Calculated properties

According to DFT-LDA, tetragonal CuPt5Co4 [#123] (under biaxial strain of +3% in the (001) plane) has a net moment of 0.94 μB/atom.
At the WC level, AgCuIn [P-6m2] shows a calculated band gap of 0.00 eV.
At the HSE06+D3(BJ) level, triclinic C24H22N2O4 [#2] (P = 1.5 GPa) (remark: doubtful) shows a hole mass (harmonic mean over directions) of 2.265 m_e.
According to PET-OMat-S (machine-learned potential), La2Mn2CGa2 [C2/m] has a shear modulus (Hill average) of 26.10 GPa, a Young's modulus (Hill average) of 68.03 GPa, a Poisson's ratio (Hill average) of 0.304, a longitudinal speed of sound in a polycrystal of 3.741 km/s, a transverse speed of sound in a polycrystal of 1.987 km/s and an elastic Debye temperature of 246.2 K.
According to r2SCAN meta-GGA, Mg2Pt3Si [R-3m] has an energy of formation of -0.87 eV/atom.
According to r2SCAN meta-GGA, zircon-type bismuth vanadate has a bulk modulus of 125 GPa. Experiment gives BiVO4 (C2/c) a bulk modulus of 150 GPa.
According to DFT (PBEsol), tetragonal Fe8Si [#139] (FM) has a net moment of 0.18 μB/atom.
At the AM05 level, ZnLuAlSe4 [I-4] shows a calculated band gap of 2.49 eV.
According to DFT (PBEsol), hexagonal GaAgU [#194] has an energy of formation of 0.01 eV/atom.
According to DFT-LDA, monoclinic InCuI4 [#12] has a volume of 30.9 Å³/atom.
According to PET-OMat-S (machine-learned potential), MgPb4Se4Te [I4mm] has a volume of 29.9 Å³/atom.
At the DFT (PBEsol) level, Mg2La2Sb2C [I4/mmm] shows a lowest optical phonon at the zone centre (negative if imaginary) of 65.74 cm⁻¹.
At the HSE06 hybrid DFT level, W3Au [Pm-3n] shows a density of states within about 0.2 eV of the Fermi level of 0.490 states/eV per atom.
According to DFT-LDA, C2H8IN [C2/m] has a mean electron mass of 0.78 m_e.
According to r2SCAN+D3(BJ), orthorhombic Al8P7As [#42] has a hole mass (harmonic mean over directions) of 0.354 m_e.
According to r2SCAN+D4, orthorhombic selenium dioxide [#26] (under biaxial strain of +0.75% in the (100) plane) has a median energy of the optical transitions of 7.493 eV.
According to DFT (PBEsol), tetragonal NbTi2Sb [#123] (fixed Hf2NbSb cell) has a density of states within about 0.2 eV of the Fermi level of 0.914 states/eV per atom and a mean Fermi velocity of 2.805 10⁵ m/s.
At the DFT-LDA level, orthorhombic Pt5PdGe3 [#38] shows a volume of 14.8 Å³/atom.
At the SevenNet-0 (machine-learned potential) level, tetragonal Al2PtRh2IrMn2 [#115] shows a lowest optical phonon at the zone centre (negative if imaginary) of 43.49 cm⁻¹.
At the r2SCAN meta-GGA level, Sn2PbSi5 [Cmm2] shows a volume of 25.6 Å³/atom.
At the DFT-LDA level, orthorhombic Ga4CoZnSc2 [#38] shows a density of states within about 0.2 eV of the Fermi level of 0.411 states/eV per atom.
According to HSE06+D3(BJ), trigonal Pt4SnS3Se7 [#156] (remark: doubtful: it includes the strain energy of another functional's geometry) has an energy of formation of -0.44 eV/atom.
At the DFT-LDA level, tetragonal GaPd5Zr [#123] (-2% [001] uniaxial strain) shows a density of states within about 0.2 eV of the Fermi level of 0.170 states/eV per atom.
At the r2SCAN meta-GGA level, orthorhombic molybdenum diphosphide [#36] (P = 3 GPa) shows a density of states within about 0.2 eV of the Fermi level of 0.156 states/eV per atom.